Simulation summary

crystal  system  functional  remark  result
α-cristobalite SiO2(101) with 4.9 single silanols per nm²  etch step (*O)2Si(OH)2 + H2O(g) → (*O)Si(OH)3 + *OH (H2O breaking the Si-O back bond; once the site has reacted with 1 H2O), 1.63 nm² cell  HSE06-D3(BJ)//r2SCAN+rVV10 with a ωB97M-V cluster correction  not checked against measurements  adsorption energy before reaction (negative if bound) -0.72 eV; reaction energy (from the separated reactants to the product) -0.16 eV
otherwise hydrogen-terminated Si(001) 2x1 surface with rebonded SB-type steps  reaction GeCl2(g) → GeCl2* (addition to dangling bonds; the Ge atom bridges the two sites) at the two atoms of the upper terrace's last dimer (bare Si and bare Si), in-plane supercell area 4.73 nm²  rev-vdW-DF2//r2SCAN+rVV10  not checked against measurements; one of the step's bonds has already formed  adsorption energy before reaction (negative if bound) -1.29 eV
clean Si(001)-2×1, with its top three layers of Ge  reaction BH3(g) → BH2* + H* (dissociative adsorption) at the two atoms of one dimer (bare Ge and bare Ge), 2.36 nm² cell  rev-vdW-DF2//r2SCAN+rVV10  not checked against measurements  adsorption energy before reaction (negative if bound) -1.16 eV; reaction energy (from the separated reactants to the product) -1.16 eV
otherwise H-covered 4H-SiC(0001) with bilayer steps  reaction SiH3Cl(g) → SiH3* + Cl* (dissociative adsorption; SiH3 goes to the C atom and Cl to the Si atom) at an atom of a step's edge and the lower terrace's nearest (bare C and bare Si), 2.62 nm² cell  rev-vdW-DF2//r2SCAN+rVV10  not checked against measurements  adsorption energy before reaction (negative if bound) -0.31 eV; reaction energy (from the separated reactants to the product) -2.95 eV
bare amorphous InGaZnO₄ surface  etch step HF(g) → F (on 1 Zn) + H (on 1 O) (HF splitting its H-F bond, starting over Zn and O), 1.16 nm² slab cell  HSE06-D3(BJ)//r2SCAN+rVV10  not checked against measurements; one patch of a glass that a learned potential made  adsorption energy before reaction (negative if bound) -0.53 eV; reaction energy (from the separated reactants to the product) -1.61 eV; energy of the same dissociation (from the separated reactants to its lowest product found, which may be bonded otherwise than in the equation) -1.70 eV
LaF₃(0001)  ligand transfer F* + Hhfac → hfac* + HF, which hands hfac to a top La atom (originally bonded to 9 F), 1.33 nm² slab cell  RPBE//r2SCAN+rVV10  not checked against measurements  adsorption energy before reaction (negative if bound) 0.42 eV; reaction energy (from the separated reactants to the separated products) 0.59 eV; reaction energy (from the separated reactants to the adsorbed products, before desorption) 1.06 eV
β-Si₃N₄(0001) surface with 6.0 NH₂/nm² and 6.0 NH/nm²  reaction N-SiH(NMe2)2* + H → N-SiH(NMe2)(NMeCH2)* + H2 (hydrogen abstraction by a radical; following N-H* + SiH(NMe2)3 → N-SiH(NMe2)2* + HNMe2; the grafted Si is bonded to one NH of the surface), in-plane supercell area 1.50 nm²  RPBE//r2SCAN+rVV10  not checked against measurements  adsorption energy before reaction (negative if bound) 0.01 eV; reaction energy (from the separated reactants to the separated products) -0.63 eV; reaction energy (from the separated reactants to the adsorbed products, before desorption) -0.62 eV; desorption energy of the gaseous product -0.01 eV
hydroxylated α-Al2O3(0001), with 15.3 bridging OH per nm²  reaction O-H* + AlBr3 → O-AlBr2* + HBr (first ligand exchange), 1.37 nm² cell  r2SCAN+rVV10  not checked against measurements  adsorption energy before reaction (negative if bound) -2.98 eV; reaction energy (from the separated reactants to the separated products) -1.57 eV; reaction energy (from the separated reactants to the separated products, at the best site found) -1.64 eV; reaction energy (from the separated reactants to the adsorbed products, before desorption) -2.14 eV; desorption energy of the gaseous product 0.57 eV
clean m-HfO₂(001)  etch step CCl4(g) → CCl3 (near the surface, with no covalent bond to it) + Cl (on 2 Hf), where the CCl3 is held as a cation (CCl4 breaking its C-Cl bond), 1.06 nm² slab cell  rev-vdW-DF2//r2SCAN+rVV10  not checked against measurements; the surface is metastable, as it has a lower form  adsorption energy before reaction (negative if bound) -0.50 eV
clean m-WO₃(001)  ligand transfer O* + Hhfac → O-H* + hfac*, which hands hfac to a top W atom (originally bonded to 5 O), 1.08 nm² slab cell  rev-vdW-DF2//r2SCAN+rVV10  not checked against measurements  adsorption energy before reaction (negative if bound) -0.66 eV
H/Ge(001)-(2×1), H-covered everywhere but the reaction site  reaction PH3(g) → PH2* + H* (dissociative adsorption) at the two atoms of one dimer (bare Ge and bare Ge), in-plane supercell area 2.56 nm²  HSE06-D3(BJ)//r2SCAN+rVV10  not checked against measurements  adsorption energy before reaction (negative if bound) -1.07 eV; reaction energy (from the separated reactants to the product) -1.80 eV
hydroxylated h-La₂O₃(0001) with 10.0 OH/nm²  reaction O-H* + SiMe3(NMe2) → O-SiMe3* + HNMe2 (first ligand exchange), in-plane supercell area 1.20 nm²  ωB97M-V//r2SCAN+rVV10  not checked against measurements  adsorption energy before reaction (negative if bound) -0.79 eV; reaction energy (from the separated reactants to the separated products) -1.13 eV; reaction energy (from the separated reactants to the adsorbed products, before desorption) -1.78 eV; desorption energy of the gaseous product 0.65 eV